Simulation summary

PET-MAD-S 1.6 (machine-learned potential) predicts that a neutral Al_Nb center in TiAlNb2C4 in P-1, triclinic (vs. pure elements, 32 atoms/cell) has an energy of formation of 2.17 eV.

LDA predicts that a neutral Mn_As center in CaMn2NAs in Cmcm, orthorhombic (vs. pure elements, 30 atoms/cell) (remark: doubtful: it includes the strain energy of another functional's geometry) has an energy of formation of 3.87 eV.

PET-MAD-S 1.6 (machine-learned potential) gives a neutral Al-on-Zr antisite (14-fold site) in Zr2Pd2Ag2InAl in P-4m2 (32-atom cell, from the pure elements) an energy of formation of 0.77 eV.

PET-OMat-S (machine-learned potential) gives a neutral V_Cr center in TiCrN in P4/nmm, tetragonal (vs. pure elements, 24 atoms/cell) an energy of formation of 2.42 eV.

PBEsol predicts that a neutral V_Ga center (next to 6 Ga, 3 Nb and 3 Zr) in Zr3NbGa2C2 in P3m1, trigonal (vs. pure elements, 32 atoms/cell) has an energy of formation of 2.99 eV.

vdW-DF3-opt2 gives a neutral V_Au center (next to 4 Al and 8 Pd) in Pd4Au3Al in I4/mmm, tetragonal (vs. pure elements, 32 atoms/cell) (remark: doubtful: it includes the strain energy of another functional's geometry) an energy of formation of 1.05 eV.

PBEsol predicts that a neutral Bi_Ca center in SrCaBi6 in P4/mmm, tetragonal (vs. pure elements, 32 atoms/cell) has an energy of formation of 2.77 eV.

r2SCAN+SOC gives a neutral Ag-on-Sn antisite in Ag7Sn in Fm-3m (32-atom cell, Ag-rich) (remark: doubtful: it includes the strain energy of another functional's geometry) an energy of formation of 0.04 eV.